Task: estimate the DFT-r2SCAN result for Y2MnRh4Ge3 in P-4m2.
Answer: nearest neighbours (Rh–Ge) 2.42 Å, nearest neighbours (Mn–Rh) 2.49 Å and nearest neighbours (Y–Ge) 3.14 Å

Task: estimate the r2SCAN+rVV10 result for rhombohedral Rb4HgAs2 in R-3m.
Answer: shear modulus 6.8 GPa, Young's modulus 17.9 GPa, Poisson ratio 0.31, density 3.95 g/cm³, hydrostatic bulk modulus 15.6 GPa and universal anisotropy index 1.1